crystal	space group	case	functional	remark	result
TiO2:Al,H (rutile, 1 Al_Ti + 1 H_i in 8 f.u.)	-	lowest-energy configuration found, (110) film epitaxially strained to SnO2, space group P1, axes of the ideal rutile cell with a ≤ b	DFT (PBEsol)	the same calculation in r2SCAN+rVV10 missed its lab check; the cell is polar, so this may be a frozen ferroelectric's response; r2SCAN+rVV10 missed a lab check of how strain shifts anatase's soft mode; undoped rutile TiO2 comes out much too soft	a-axis soft-mode frequency 120 cm⁻¹; soft-mode frequency (E ∥ b) 55 cm⁻¹; wavenumber of the soft transverse optical phonon polarised along c 85 cm⁻¹; relative contribution of the soft mode to the lattice dielectric constant along a 0.13; Δε_soft/ε_ion along b 0.28; fractional soft-mode contribution to ε_ion along c 0.14
Sb_Rh in RhAl(110) (Al/Rh-terminated, site depth 4.3 Å)	-	-	rev-vdW-DF2	this method missed its lab check on pure metals	formation energy of substitutional Sb at the Rh site relative to SbH3(g) − 3/2 H2(g) and Rh(s) 3.54 eV
loss of one H atom from adsorbed MoO2(C2H5)I to the Mo(110) surface, leaving MoO2(C2H4)I* and H*	-	-	rev-vdW-DF2	this method missed its lab check	forward activation barrier from the adsorbed reactant 0.57 eV
a-InGaZnO (In:Ga:Zn = 4:2:3)	-	In atom (bonded to 5 O and 1 H; to 6 O without the defect; 2.23 Å from the defect) at an O vacancy holding one H (charge -1; as H on metal; the missing O was bonded to 3 In and 1 Zn; nearest metals In at 2.2 Å, In at 2.2 Å, Zn at 2.3 Å, In at 2.3 Å and Ga at 3.2 Å)	LAK on r2SCAN geometries	such values missed their lab check, which had only other elements; a learned potential made the glass; it may ionize in a larger cell; metals trap two of the electrons, and in HSE06 such forms are almost never as stable as charge +1	nuclear quadrupole interaction constant C_Q(¹¹⁵In) 260 MHz
beta-Ga2O3	C2/m	interstitial N, net spin 0 μB at charge +3 and 1 μB at charge +2, in a metastable form at charge +3	DD-r2SCAN	the same atoms are lower as another defect; such barriers missed their lab check, and real ones can be far lower	ΔE_b for e⁻ capture (Marcus), initial charge state +3 0.67 eV
methylated amorphous SiO2 as a model for SiOCH, with 2.8 Si–CH3 nm⁻² and 1.4 OH nm⁻²	-	reaction O-H* + SiMe2(C2H4CF3)(NMe2) → O-SiMe2(C2H4CF3)* + HNMe2 (SiMe2(C2H4CF3)(NMe2) = (dimethylamino)dimethyl(3,3,3-trifluoropropyl)silane), slab cell with a surface area of 1.45 nm²	r2SCAN+rVV10	not checked against measurements; one patch of a glass that a learned potential made; the slab may have a lower form	adsorbed-product state energy with respect to the isolated reactants -1.58 eV; ΔE, separated reactants → separated products -1.23 eV; desorption energy E_des of the gas-phase product 0.36 eV
Co(tmeda)(C2H5)Cl adsorbed on Co(0001)	-	tmeda: tetramethylethylenediamine	rev-vdW-DF2	some starts fell apart, so it may be short-lived	q_ads (Bader) -0.28 e; adsorption-induced work function change at a coverage of one adsorbate per 1.33 nm² -1.55 eV; harmonic ν_max of the adsorbate 3075 cm⁻¹
reaction CF3OCH3(g) + e⁻ → CF3OCH2⁻(g, rearranged) + H(g)	-	parent molecule: methyl trifluoromethyl ether	r2SCAN-D4//ωB97X-D3(BJ)	not checked against measurements	thermodynamic threshold (T = 0 K) 1.99 eV
H-terminated Si(001)-(2×1) under −1.5% in-plane strain	-	reaction C (second layer) + Si (top layer) → C (top layer) + Si (second layer) (direct exchange between the top two layers; the two bonded atoms swap places directly, with no adatom or vacancy to help), lateral cell area of 2.29 nm²	r2SCAN+rVV10	a structure isn't fully relaxed; its electronic state is in doubt	zero-point energy difference between transition state and initial state 0.00 eV
ZB InP	-	S_P defect, N_defect = 1e20 cm^-3, charge state +1, free-carrier scattering omitted	r2SCAN + T-matrix and Boltzmann transport	this method missed its lab check on dopants that give free carriers; the defect's scattering is probably a little low	avg. phonon-defect relaxation rate 1/τ_def (f = 0.5 THz) 0.0034 ns⁻¹; avg. phonon-defect relaxation rate 1/τ_def (f = 1 THz) 0.11 ns⁻¹; avg. phonon-defect relaxation rate 1/τ_def (f = 1.5 THz) 2.6 ns⁻¹; avg. phonon-defect relaxation rate 1/τ_def (f = 2 THz) 12 ns⁻¹; avg. phonon-defect relaxation rate 1/τ_def (f = 3 THz) 3.6 ns⁻¹
neutral Cr atom interacting with a neutral Mo atom in vacuum	-	lowest-energy electronic solution found, vs. two non-interacting atoms	scalar-relativistic MP2	not checked against measurements; less sure, as one determinant describes the pair poorly; far from CCSD(T), as second order isn't enough	interatomic potential at 1.2 Å 24.31 eV; interatomic potential at 1.3 Å 8.252 eV; interatomic potential at 1.4 Å -2.063 eV; interatomic potential at 1.5 Å -8.700 eV
neutral Co atom interacting with a neutral La atom in vacuum	-	unrestricted formalism, lowest electronic state obtained	scalar-relativistic CCSD(T)	unlike r2SCAN's	N_α − N_β at R = 0.6 Å 2
Al3Ti	I4/mmm	(103) surface, outer planes as cut: Al/Ti/Al/Al at depths of 0.0/0.6/1.1/1.7 Å, axes: 3.8 × 3.8 × 8.6 Å	r2SCAN+rVV10//rev-vdW-DF2	not checked against measurements	surface energy σ (at mid-range chemical potentials) 2.54 J/m^2
the gas-phase dissociation Ti(NH2)2(NMe2)2⁻ → Ti(NH2)(NMe2)2⁻ + NH2	-	-	ωB97M-V//ωB97X-D3(BJ)	not checked against measurements; a ground state's spin is unsure	energy of dissociation at 0 K 4.12 eV
aqueous-phase H2PO4⁻ attack cleaving the Ti–N linkage of the Ti(OH)3-NHTi(OH)3 cluster representing an oxidized titanium nitride surface	-	3 additional explicit water molecules, 1 M etchant, pathway in which the metal first binds the incoming group	PBE0-D3(BJ)/SMD//B3LYP-D4	this method missed its lab check; the change with temperature is unreliable; the metal has fewer neighbors than in many solids, so may react far more easily than its film; the metal may hold too few waters; ωB97M-V's barriers on metals are below measured ones; forms with a further bridge, which can be much lower, were left out	base-10 logarithm of the per-bond Eyring rate in s⁻¹ at 80 °C and an etchant concentration of 1 mol L⁻¹ 9.4; base-10 logarithm of the per-bond Eyring rate in s⁻¹ at 160 °C and an etchant concentration of 1 mol L⁻¹ 10.3
a-InGaZnO (In:Ga:Zn = 1:3:6)	-	Zn atom (bonded to 5 O; 3.30 Å from the defect) at an O vacancy holding two H (charge +2; as one H on metal and a hydroxyl; the missing O was bonded to 1 In, 1 Ga and 1 Zn; nearest metals Ga at 2.1 Å, Zn at 2.5 Å, In at 2.7 Å, Zn at 3.3 Å and Ga at 3.5 Å)	LAK on r2SCAN geometries	such values missed their lab check; a learned potential made the glass	C_Q (e²qQ/h) of ⁶⁷Zn 22.7 MHz
cubic ZnTe	-	Sn_Zn defect, optimal growth conditions for doping, Sn at 0 eV and Zn at -0.51 eV on a chemical-potential scale where the pure elements are 0	r2SCAN+rVV10 with HSE06 band edges	not checked against measurements	defect formation energy at the valence band maximum (q = +2) -0.17 eV; defect formation energy at the valence band maximum (q = +1) 0.47 eV; defect formation energy at the valence band maximum (q = 0) 1.51 eV; defect formation energy at the valence band maximum (q = -1) 3.92 eV; defect formation energy at the valence band maximum (q = -2) 6.14 eV; formation energy ΔE_f with the Fermi level at the center of the bandgap 1.51 eV
V_O + H near the interface of a-Al2O3 on a-InGaZn4O7	-	0.1 Å from interface 1 on the amorphous Al2O3 side	HISS	one site in one model; shallow levels aren't counted; the passivant doesn't stay bonded at the defect; a nearby site is lower; a lower state of another sort isn't counted; includes a wider rearrangement of the stack	energetically favored charge state with the Fermi level at the top of the valence band of amorphous InGaZn4O7 3 e; stable charge state at the CBM of amorphous InGaZn4O7 1 e
clean α-Al2O3(0001) surface	-	surface O atom (bonded to 3 Al, and to In of the adsorbate; 0.2 Å below the adsorbate-free surface's top heavy atom; one of 3 alike) beside reacted InMe3 (split into CH3In (on O) and 2 × CH3 (on Al)), surface concentration Γ = 0.73 nm⁻²	r2SCAN on r2SCAN+rVV10 geometries	other products may be lower	Bader atomic charge q(O) in the electronic ground state -1.60 e; QTAIM charge of O in the presence of the core hole, including the hole's charge -0.94 e; full span of initial-state O 1s XPS shifts within the set of like atoms (highest − lowest) 0.10 eV
polar orthorhombic (Pca21) Hf0.5Zr0.5O2 with Y on 6.25% of the cation sites, Ge on 3.12% of the cation sites and compensating vacancies on 1.56% of the O sites	-	stress-free, one quasi-random Zr15Hf14Y2GeO63 cell, single domain, axis 1 the long one and 3 along the polarization as counted from fluorite	DFT (PBEsol)	not checked against measurements; functionals disagree widely	piezoelectric modulus d33 -2.0 pm/V; effective piezoelectric coefficient d33,f of a clamped film along c -3.59 pm/V
a-HfO2 with a surface OH coverage of 6.7 per nm²	-	tetrakis(dimethylamido)hafnium adsorbed on a full inhibitor layer of (dimethylamino)trimethylsilane (bound by SiMe3(NMe2) + H* → SiC3H9* + C2H7N; 2.5 per nm²), surface cell area 1.19 nm², p = 10 Pa	transition-state theory on rev-vdW-DF2//r2SCAN+rVV10	not checked against measurements; one patch of a glass that a learned potential made; with estimated vibrations	log10 of the equilibrium site occupancy (fraction of sites) by the intact molecule at 250 °C, neglecting reactions -8.8
loss of O⁻ from RhO(OH)2 on gas-phase electron attachment to leave neutral Rh(OH)2	-	-	r2SCAN-D4//ωB97X-D3(BJ)	not checked against measurements	thermodynamic threshold (T = 0 K) 3.06 eV
gas-phase dissociative electron attachment e⁻ + GaCl(NMe3) → GaCl⁻ + NMe3	-	-	B2GP-PLYP-D3(BJ)//ωB97X-D3(BJ)	not checked against measurements	thermodynamic threshold (T = 0 K) 0.47 eV
gas-phase reaction AlMe2(NiPr2) → AlMe2(NHiPr) + propene	-	-	PBE0-D3(BJ)	-	magnitude of the imaginary vibrational frequency at the first-order saddle point 1109 cm⁻¹; breaking C-H bond length in the transition state 1.688 angstrom; breaking N-C bond length in the transition state 1.545 angstrom; TS N-H bond distance (bond being made) 1.163 angstrom